Calculations on a surface O atom (bonded to H and Si, and to Al of the adsorbate; donating an H bond to O; 0.1 Å above the adsorbate-free surface's top heavy atom) beside intact adsorbed AlMe2Cl on OH-terminated 4H-SiC(0001) (one OH per surface Si atom) (surface coverage 1.02 nm⁻²) with PBEsol ΔSCF on r²SCAN+rVV10 geometries (remark: its lab check passed, but had no case like this; an idealized termination) yield an O 1s core-electron binding energy (CEBE) from the adsorbate-free substrate's vacuum level on a scale anchored to one measured line of 537.39 eV.
Calculations on a 4-atom W cluster on α-cristobalite SiO2(101) with 4.9 Cl per nm² (lowest form found, unreacted with the surface) with HSE06+D3(BJ)//r²SCAN+rVV10 (remark: the same calculation in r2SCAN+rVV10 missed its lab check; may include a change of the surface itself; rests on an intact structure that is metastable against reacting with the surface) yield a binding energy per atom relative to isolated adatoms (positive = bound) of 3.19 eV, an Eb = (E_slab + n E_atom − E_cluster/slab)/n of 3.65 eV and a ΔE of fission into supported clusters of size 2 and 2 of 6.05 eV.
With PBE0-D3(BJ)/SMD//B3LYP-D4, we obtain for the wet-etch step in which aqueous F⁻ breaks the Ga-O bond of the Ga2O3 cluster model GaF2(H2O)-OGa(OH)2(H2O) (microsolvated by 3 extra waters, 1 mol/L etchant, metal binds the entering ligand first) (remark: this method missed its lab check; the metal has fewer neighbors than in many solids, so may react far more easily than its film; the metal may hold too few waters; ωB97M-V's barriers on metals are below measured ones; forms with a further bridge, which can be much lower, were left out) a maximum Gibbs energy rise from the reactants or any minimum to a later transition state at 25 °C of 26.7 kJ/mol and a log10 of the Eyring rate constant per bond (s⁻¹) at 25 °C and 1 M etchant of 8.1.
With r²SCAN+rVV10, we obtain for supported Ti_4 cluster on bare β-phase Mo2N(001) (unreacted adsorbed state) (remark: this method missed its lab check; rests on an intact structure that is metastable against reacting with the surface; the slab's magnetism may be an artefact) an energy of the heaped or upright form less the flat-lying form of 2.52 eV.
Calculations on an O atom (neighbours Ga at 1.85 Å (which has 4 O), In at 2.06 Å (5 O), In at 2.14 Å (6 O)) in InGaZnO4 quenched into the amorphous state at 270 K ps⁻¹ (melt-quench model no. 5, without defects) with r²SCAN ΔSCF (remark: not checked against measurements; a learned potential made the glass) yield an O 1s core-level shift (CLS) from the mean O binding energy in the pristine film of -0.01 eV.
With r²SCAN-D4/SMD//B3LYP-D4, we obtain for the acidic hydrolysis of Si(SiH3)3–Cl (a cluster model for Si after halogen-based etching) at its Si–Cl bond by H3O⁺ in water (3 added explicit waters, c(etchant) = 1 mol/L, along the associative path) (remark: this method missed its lab check; the change with temperature is unreliable; probably too high, as the hydronium must stay beside the bond) a log10 of the Eyring rate constant per bond (s⁻¹) at 80 °C and 1 M etchant of 0.0 and a log10 of the Eyring rate constant per bond (s⁻¹) at 160 °C and 1 M etchant of 0.4.
Calculations on the reaction N-H* + Ti(NMe2)4 → N-Ti(NMe2)3* + HNMe2 (Ti(NMe2)4 = tetrakis(dimethylamido)titanium) at a full inhibitor layer of acetylacetone (enol) (bound by Hacac + NH2* → C5H7O2* + NH3; 3.4 per nm²) on amorphous Si3N4 with surface densities of 4.3 NH2 and 4.3 NH per nm² (lateral cell area 1.16 nm², under 10 Pa of gas) with transition-state theory on rev-vdW-DF2//r²SCAN+rVV10 (remark: not checked against measurements; from a constrained structure, not a true saddle; its edge-sharing tetrahedra may be unusually reactive; one patch of a glass that a learned potential made; the final products' energy is unknown; the slab has a lower form; with estimated vibrations) yield a log10 of the net rate per site in s⁻¹ at 150 °C, ignoring competing reactions of -82.6, a log10 of the net rate per site in s⁻¹ at 250 °C, ignoring competing reactions of -67.6 and a log10 of the net rate per site in s⁻¹ at 350 °C, ignoring competing reactions of -57.4.
With PBE0-D3(BJ), we obtain for the gas-phase reaction Ru(CO)4(NMe3) → Ru(CO)4 + NMe3 (remark: this method missed its lab check) a bond dissociation energy at 298 K (as an enthalpy) of 102.7 kJ/mol and a reaction entropy at 298 K and 1 bar of 188 J/(mol K).